[rev-vdW-DF2] Ga₄TeSe₂S (space group No. 8), +2.4% (001) biaxial strain, out-of-plane dimension fixed: hole effective mass (harmonic mean over directions) = 0.339 m_0, strain-induced change in total energy = 6.361 meV/atom, avg. in-plane stress (+ = tension) = 1.813 GPa
[DFT-r2SCAN] LaLuAl₂O₆ (space group No. 6): hole effective mass (harmonic mean over directions) = 1.702 m_0
[DFT-PBE] Ca₄PdO₆ (space group No. 167), -3.6% (0001) biaxial strain, out-of-plane dimension fixed: hole effective mass (harmonic mean over directions) = 1.807 m_0, strain-induced change in total energy = 28.57 meV/atom, avg. in-plane stress (+ = tension) = -10.26 GPa
[rSCAN] C (space group Ia-3), +2.4% biaxial strain in the (110) plane, other dimensions held: hole effective mass (harmonic mean over directions) = 0.468 m_0 [measured: C (diamond, Fd-3m): hole mass = 1.1 m_e (single crystal, effective mass from Hall data, natural p-type, Hall measurements)]
[DFT-PBE] Sr₂CaTeO₆ (space group No. 12) (remark: doubtful): hole effective mass (harmonic mean over directions) = 2.091 m_0
[DFT-PBE] Ruddlesden-Popper Sr₂TiO₄ (space group No. 139), +2% (110) biaxial strain, out-of-plane dimension fixed (remark: doubtful): hole effective mass (harmonic mean over directions) = 1.564 m_0
[DFT-PBE] Tl₃SbO₃ (space group No. 160): hole effective mass (harmonic mean over directions) = 0.953 m_0
[DFT-PBEsol] InGa₃Al₂N₆ (space group No. 156), ε_biax = +1% in the (112̄0) plane: hole effective mass (harmonic mean over directions) = 0.661 m_0, strain-induced change in total energy = 2.545 meV/atom, avg. in-plane stress (+ = tension) = 3.595 GPa
[DFT-PBEsol] MgZnO2 (space group Cm), +1% biaxial strain in the (010) plane, other dimensions held (remark: doubtful): hole effective mass (harmonic mean over directions) = 0.878 m_0
[DFT-PBEsol] Mg₂Hg₃O₅ (space group No. 44) (remark: doubtful: the gap is so narrow that the bands may be inverted): hole effective mass (harmonic mean over directions) = 1.360 m_0
[DFT-PBEsol] ScPb2TaO6 (space group Amm2): hole effective mass (harmonic mean over directions) = 0.570 m_0, Voigt–Reuss–Hill shear modulus = 53.33 GPa, E_VRH = 139.5 GPa, Poisson's ratio (Voigt–Reuss–Hill average) = 0.308, polycrystalline longitudinal sound velocity = 4.628 km/s
[DFT-PBEsol] Cs2Pt3S2Se2 (space group Fmm2), +1% biaxial strain in the (001) plane: hole effective mass (harmonic mean over directions) = 0.956 m_0, strain-induced change in total energy = 1.359 meV/atom, avg. in-plane stress (+ = tension) = 0.812 GPa
[rev-vdW-DF2] SnGeS2 (space group Pmc21): hole effective mass (harmonic mean over directions) = 0.784 m_0, Voigt–Reuss–Hill shear modulus = 22.74 GPa, E_VRH = 55.62 GPa, Poisson's ratio (Voigt–Reuss–Hill average) = 0.223
[DFT-r2SCAN] CaNb₂O₆ (space group No. 136), -3.6% (001) biaxial strain, out-of-plane dimension fixed: hole effective mass (harmonic mean over directions) = 2.146 m_0, avg. in-plane stress (+ = tension) = -16.79 GPa
[rVV10] Ga2NBr (space group P-6m2): hole effective mass (harmonic mean over directions) = 1.492 m_0
[PBE+D3(BJ)] Ga₂SeS, 2D sheet (remark: doubtful): hole effective mass (harmonic mean over directions) = 2.730 m_0
[r²SCAN+D3(BJ)-ATM] TaNbV2O10 (space group Pm): hole effective mass (harmonic mean over directions) = 2.394 m_0
[PW91] ZrSiO4 (space group Cmmm): hole effective mass (harmonic mean over directions) = 1.691 m_0
[DFT-PBE] alpha-quartz SiO2 (space group P3221), at 5 GPa (remark: doubtful): hole effective mass (harmonic mean over directions) = 3.247 m_0
[DFT-r2SCAN] TiSi2O6 (space group C2), +1% biaxial strain in the (100) plane: hole effective mass (harmonic mean over directions) = 2.613 m_0
[DFT-PBEsol] Cd₂MgS₃ (space group No. 156), ε_biax = +2.4% in the (0001) plane: hole effective mass (harmonic mean over directions) = 0.434 m_0, strain-induced change in total energy = 8.449 meV/atom, avg. in-plane stress (+ = tension) = 2.358 GPa
[DFT-PBE] CsLu₂CAs (space group No. 99): hole effective mass (harmonic mean over directions) = 0.659 m_0
[DFT-PBE] Pd3Nb2Se8 (space group Pbam), at 1.5 GPa (remark: doubtful): hole effective mass (harmonic mean over directions) = 0.646 m_0
[GLLB-SC] inverse spinel MgGa₂O₄ (space group No. 74): hole effective mass (harmonic mean over directions) = 1.048 m_0